Simulation summary

V3Mo5N8 (P-3m1, No. 164), substitutional Cl on the N site (Cl_N) (next to 3 Mo and 3 V), substitution level 1/16 | r2SCAN | electronic DOS in a window of about ±0.4 eV centered on the Fermi energy: 0.429 states/eV per atom
VPdAu (I4mm), (110) surface, 5.8 Å film | HSE06 (remark: doubtful: it includes the strain energy of another functional's geometry) | specific surface energy: 1.49 J/m2
Al12Co2Ni (C2/m) | PBEsol | E_f: -0.20 eV per atom
La3TlC (Pm-3m, No. 221) | WC | electronic DOS in a window of about ±0.4 eV centered on the Fermi energy: 0.763 states/eV per atom
MgHf5Ir6 (C2/m, No. 12), substitutional Ru on the Ir site (Ru_Ir) (next to 6 Hf, 4 Ir and 2 Mg), substitution level 1/12 | HSE06 | energy of substitution: 0.15 eV
ordered TlCl0.6Br0.4 (C2/m, No. 12) | PET-OMat-S (machine-learned potential) | E_f: -1.09 eV per atom
Mg2CdZn2Se5 (I-4m2, No. 119), neutral missing Se atom (V_Se) (next to 2 Cd and 2 Zn), pure-element reservoirs, 30-atom supercell | PBEsol | defect formation energy: 2.74 eV
Ni2Au3CuSn6 (P-31m, No. 162) | SevenNet-0 (machine-learned potential) | lowest zone-centre optic mode frequency (negative when imaginary): 37.95 cm-1